DFT results

LAK on r2SCAN geometries run on amorphous oxide with a metal composition of In:Ga:Zn = 1:3:2, O atom (bonded to 1 In, 2 Ga and 1 Zn; 2.52 Å from the defect) at an O vacancy holding one H (charge +1; as H on metal; the missing O was bonded to 1 In and 2 Ga; nearest metals Ga at 1.8 Å, In at 2.1 Å, Ga at 2.8 Å, Ga at 3.2 Å and Ga at 3.2 Å) (remark: such values missed their lab check; a learned potential made the glass) finished: oxygen-17 quadrupolar coupling C_Q = 3.42 MHz
DFT-r2SCAN run on a-InGaZnO₄ at a low density of 5.53 g/cm³, O atom (bonded to 1 Ga and 3 Zn; 3.34 Å from the defect) at an O vacancy holding one H (charge -1; as H on metal; the missing O was bonded to 3 In and 1 Ga; nearest metals Zn at 1.4 Å, In at 1.8 Å, In at 2.3 Å, Ga at 3.0 Å and Ga at 3.5 Å) (remark: such values missed their lab check; a learned potential made the glass; metals trap two of the electrons, and in HSE06 such forms are almost never as stable as charge +1; includes a lasting rearrangement of the glass) finished: oxygen-17 quadrupolar coupling C_Q = 2.86 MHz, asymmetry η_Q of the quadrupole coupling tensor = 0.57
r2SCAN with semicore states run on a-In-Ga-O (cation ratio In:Ga = 1:5), O atom (bonded to 3 Ga at 1.90 to 1.97 Å), no defects, quench #1 (remark: such values missed their lab check; a learned potential made the glass) finished: oxygen-17 quadrupolar coupling C_Q = 6.01 MHz
HSE06 on r2SCAN geometries run on amorphous In₂O₃ (a-In₂O₃), O atom (bonded to 4 In at 2.09 to 2.32 Å) (the higher in coupling of 2 such), no defects, quench #2 (remark: such values missed their lab check; a learned potential made the glass) finished: oxygen-17 quadrupolar coupling C_Q = -2.06 MHz
HSE06 on r2SCAN geometries run on amorphous In-Ga-Zn oxide (In:Ga:Zn = 1:1:4), O atom (bonded to 1 In, 1 Ga and 1 Zn; 3.25 Å from the defect) at interstitial H (charge -1; as a hydroxyl; nearest metals Zn at 2.4 Å, Zn at 2.4 Å, Ga at 3.1 Å, In at 3.4 Å and Ga at 3.4 Å) (remark: such values missed their lab check; a learned potential made the glass; metals trap two of the electrons, and in HSE06 such forms are almost never as stable as charge +1) finished: oxygen-17 quadrupolar coupling C_Q = 4.75 MHz
HSE06 on r2SCAN geometries run on amorphous oxide with a metal composition of In:Ga:Zn = 5:1:3, O atom (bonded to 2 In and 2 Zn at 1.98 to 2.20 Å), no defects, quench #1 (remark: such values missed their lab check; a learned potential made the glass) finished: oxygen-17 quadrupolar coupling C_Q = 2.54 MHz
DFT-r2SCAN run on amorphous oxide with a metal composition of In:Ga:Zn = 1:3:6, O atom (bonded to 3 Ga at 1.87 to 1.91 Å), no defects, quench #3 (remark: such values missed their lab check; a learned potential made the glass) finished: oxygen-17 quadrupolar coupling C_Q = 5.63 MHz, asymmetry η_Q of the quadrupole coupling tensor = 0.35
r2SCAN with semicore states run on amorphous oxide with a metal composition of In:Ga:Zn = 1:2:1, O atom (bonded to 1 In and 2 Ga at 1.85 to 2.14 Å), no defects, quench #4 (remark: such values missed their lab check; a learned potential made the glass) finished: oxygen-17 quadrupolar coupling C_Q = 4.85 MHz
r2SCAN with semicore states run on amorphous In-Ga-Zn oxide (In:Ga:Zn = 4:2:3), O atom (bonded to 3 In at 2.04 to 2.12 Å), defect-free, quenched sample 2 (remark: such values missed their lab check; a learned potential made the glass) finished: oxygen-17 quadrupolar coupling C_Q = 6.23 MHz
LAK on r2SCAN geometries run on amorphous In-Ga oxide (In:Ga = 3:1), O atom (bonded to 4 In; 3.48 Å from the defect) at interstitial H (charge -1; as H on metal; nearest metals In at 1.8 Å, In at 2.0 Å, Ga at 3.3 Å, Ga at 3.4 Å and Ga at 3.5 Å) (remark: such values missed their lab check; a learned potential made the glass; usually not the lowest form at this charge; includes a lasting rearrangement of the glass) finished: oxygen-17 quadrupolar coupling C_Q = 2.33 MHz
DFT-r2SCAN run on amorphous oxide with a metal composition of In:Ga:Zn = 5:1:6, O atom (bonded to 1 In and 3 Zn; 3.38 Å from the defect) at interstitial H (charge +1; as a hydroxyl; nearest metals Zn at 2.5 Å, Zn at 2.6 Å, In at 2.7 Å, In at 3.0 Å and Zn at 3.3 Å) (remark: such values missed their lab check; a learned potential made the glass) finished: oxygen-17 quadrupolar coupling C_Q = 2.88 MHz, asymmetry η_Q of the quadrupole coupling tensor = 0.74
DFT-r2SCAN run on amorphous In-Ga-Zn oxide (In:Ga:Zn = 2:1:2), O atom (bonded to 3 In and 1 Zn; 3.97 Å from the defect) at interstitial H (charge -1; as a hydroxyl; nearest metals Ga at 2.4 Å, Zn at 2.4 Å, Zn at 2.6 Å, Zn at 2.7 Å and Zn at 2.9 Å) (remark: such values missed their lab check; a learned potential made the glass; metals trap two of the electrons, and in HSE06 such forms are almost never as stable as charge +1; includes a lasting rearrangement of the glass) finished: oxygen-17 quadrupolar coupling C_Q = -2.19 MHz, asymmetry η_Q of the quadrupole coupling tensor = 0.05
LAK on r2SCAN geometries run on amorphous oxide with a metal composition of In:Ga:Zn = 3:1:2, O atom (bonded to 2 In and 1 Ga; 2.95 Å from the defect) at an O vacancy (charge +2; the missing O was bonded to 4 In; nearest metals In at 2.0 Å, In at 2.3 Å, In at 2.4 Å, In at 2.4 Å and Ga at 3.3 Å) (remark: such values missed their lab check; a learned potential made the glass; includes a lasting rearrangement of the glass) finished: oxygen-17 quadrupolar coupling C_Q = 5.81 MHz
LAK on r2SCAN geometries run on a-Ga-Zn-O (cation ratio Ga:Zn = 1:2), O atom (bonded to 1 Ga and 3 Zn; 3.26 Å from the defect) at an O vacancy holding one H (charge +1; as H on metal; the missing O was bonded to 2 Ga and 2 Zn; nearest metals Ga at 1.7 Å, Zn at 2.5 Å, Zn at 2.7 Å, Zn at 3.4 Å and Ga at 3.6 Å) (remark: such values missed their lab check; a learned potential made the glass; includes a lasting rearrangement of the glass) finished: oxygen-17 quadrupolar coupling C_Q = 2.60 MHz
LAK on r2SCAN geometries run on a-In-Zn-O (cation ratio In:Zn = 1:3), O atom (bonded to 2 In and 2 Zn; 2.88 Å from the defect) at an O vacancy (charge 0; the missing O was bonded to 1 In and 3 Zn; nearest metals Zn at 1.6 Å, Zn at 1.8 Å, In at 1.9 Å, Zn at 3.1 Å and Zn at 3.2 Å) (remark: such values missed their lab check; a learned potential made the glass; it may ionize in a larger cell) finished: oxygen-17 quadrupolar coupling C_Q = -1.88 MHz
HSE06 on r2SCAN geometries run on amorphous oxide with a metal composition of In:Ga:Zn = 3:2:1, O atom (bonded to 2 In and 1 Zn; 2.72 Å from the defect) at an O vacancy (charge +2; the missing O was bonded to 3 In and 1 Ga; nearest metals Ga at 2.1 Å, In at 2.3 Å, In at 2.4 Å, In at 2.8 Å and Zn at 2.9 Å) (remark: such values missed their lab check; a learned potential made the glass; includes a lasting rearrangement of the glass) finished: oxygen-17 quadrupolar coupling C_Q = 5.84 MHz